Calculated properties

formula, symmetry, system, functional, remark, result
Ge–Si bond cleavage in GeH(SiH3)(OH)-SiH3 (SiGe cluster model) by HF2⁻ and NH4⁺ in aqueous solution, -, "direct mechanism without adduct formation, not the lowest-energy route found, 3 extra explicit waters, 1 mol L⁻¹ pre-associated etchant", ωB97M-V/SMD//B3LYP-D4, this method missed its lab check; ωB97M-V's barriers for Ge and SiGe are far above those from measured etch rates, Gibbs energy barrier at 25 °C (largest rise from the reactants or any minimum reached first) 152.3 kJ/mol
amorphous Ga-Zn oxide (Ga:Zn = 1:1), -, "Ga atom (bonded to 5 O; 3.89 Å from the defect) at an O vacancy holding one H (charge -1; as H on metal; the missing O was bonded to 2 Ga and 1 Zn; nearest metals Zn at 1.7 Å, Ga at 1.9 Å, Zn at 2.5 Å, Zn at 3.0 Å and Ga at 3.1 Å)", LAK on r²SCAN geometries, such values missed their lab check; a learned potential made the glass; metals trap two of the electrons; includes a lasting rearrangement of the glass, quadrupole coupling C_Q of ⁷¹Ga 20.3 MHz
zinc-blende ZnSe, -, "chlorine–indium defect pair (ClSe–InZn), charge 0, Cs symmetry, local vibrational mode: the only one", PBEsol at r²SCAN's lattice, the structure may be metastable in r2SCAN, "harmonic wavenumber (64-site cell, one k-point) 257 cm-1"
Si2N2O (amorphous), -, "reaction Si-N + HCl → Si-Cl + H-N of one molecule with one Si-N bond, attack on Si bonded to 4 N, cleaving one typical 1.72 Å bond to N that links 3 Si, at 118° and 128° to that bond", rev-vdW-DF2 on r²SCAN+rVV10 geometries, the same calculation in r2SCAN+rVV10 missed its lab check on reaction energies; a learned potential made the glass; other bonds change too; the molecule splits at another bond first; the attacked bond doesn't fully break, "reaction energy (from the free gas and the empty glass, negative if favourable) 1.33 eV"
third transition state in the aqueous cleavage of the Si-O bond of Si(OH)3-OH by H2PO4⁻, -, "3 further explicit waters, etchant at 1 mol/L, associative path; at this point: Si-O breaks", ωB97M-V/SMD//B3LYP-D4, -, Si-O Wiberg bond order (bond to the leaving group) 0.23; intrinsic atomic orbital charge on the central Si 1.90 e; intrinsic atomic orbital charge on the leaving O -0.73 e
HCOOH(ads) → CHOH(ads) + O(ads) on Ir(111) at a CH2CHCH2 precoverage of 2.9 nm⁻², -, supercell area of 1.03 nm², optB88-vdW//rev-vdW-DF2, the same calculation in rev-vdW-DF2 missed its lab check on clean surfaces' barriers, "activation barrier from the adsorbed reactant 1.00 eV; reverse activation barrier from the separately adsorbed products 0.69 eV; energy of the transition state less that on the clean surface, both relative to the gas 0.15 eV"
HfO2 film on the Si(001) substrate, -, Si atom (bonded to 4 Si at 2.34 to 2.62 Å; 0.6 Å from the defect's centre; 4.2 Å into the Si from the interface) at a Si vacancy (charge 0; 4.6 Å into the Si from the interface) in a stack, PBEsol ΔSCF on HSE06 geometries, atoms' shifts narrowly missed their lab check; one small model of the interface; atoms move off their sites; the defect has rebonded away from its first site; the frozen core made Si's shifts 12% too large in test molecules, core-level Si 2p binding-energy shift (relative to the same atom without the defect) 0.49 eV; initial-state part of the Si 2p shift (relative to the same atom without the defect) 0.75 eV; final-state (screening) part of the Si 2p shift (relative to the same atom without the defect) -0.26 eV
bare Ni(111), -, "ordered monolayer of the alcohol C8H18O (R-OH → RO* + ½ H2, R = octyl), 4.81 molecules per nm², 1 per cell", r²SCAN+rVV10 on rev-vdW-DF2 geometries, not checked against measurements, "reaction energy per molecule (from the uncoated surface and the gas, negative if favourable) -1.54 eV; work function of the uncoated surface 5.00 eV"
Pt2Al3, P-3m1, "free-standing 1.06 nm thick (01-12) film, 15 atomic layers, 300 K, current along [01-1-1]", DFT-r2SCAN, not checked against measurements, ballistic conductance per width (Fermi level shifted by -0.2 eV) 4.90 G₀/nm; ballistic conductance per width (Fermi level shifted by -0.1 eV) 3.69 G₀/nm; ballistic conductance per width (Fermi level shifted by +0.1 eV) 3.69 G₀/nm; ballistic conductance per width (Fermi level shifted by +0.2 eV) 3.98 G₀/nm
t-hafnium oxide, -, iridium-on-hafnium substitution (IrHf), DFT-r2SCAN, this charge state isn't settled, "distance from the Ir atom to its nearest neighbour, O (charge +7) 1.82 Å; displacement of the Ir atom from the lattice site (charge +7) 0.34 Å; distance from the Ir atom to its nearest neighbour, O (charge +6) 1.88 Å; displacement of the Ir atom from the lattice site (charge +6) 0.32 Å; distance from the Ir atom to its nearest neighbour, O (charge +2) 1.91 Å; displacement of the Ir atom from the lattice site (charge +2) 0.50 Å"
C interstitial at the Si-terminated NiSi2(111)–N-terminated TiN(111) coincidence interphase boundary, -, "solute coverage 1 atom per 0.88 nm², 7:12 coincidence cell, 10.9° rotation, TiN strained -2.8% and -2.8%", DFT-PBEsol, "not checked against measurements; an idealized interface, with no sites tried inside the TiN", segregation energy from an interstitial site in bulk NiSi2 (negative if bound) (most stable site) -2.42 eV
"In-Ga-Zn oxide (amorphous, 5:1:6 metal atomic ratio)", -, "In atom (bonded to 6 O; 2.70 Å from the defect) at an O vacancy holding two H (charge +2; as one H on metal and a hydroxyl; the missing O was bonded to 4 Zn; nearest metals Zn at 1.9 Å, Zn at 1.9 Å, Zn at 2.0 Å, Zn at 2.0 Å and Ga at 3.6 Å)", LAK on r²SCAN geometries, "such values missed their lab check, which had only other elements; a learned potential made the glass", quadrupole coupling C_Q of ¹¹⁵In 159 MHz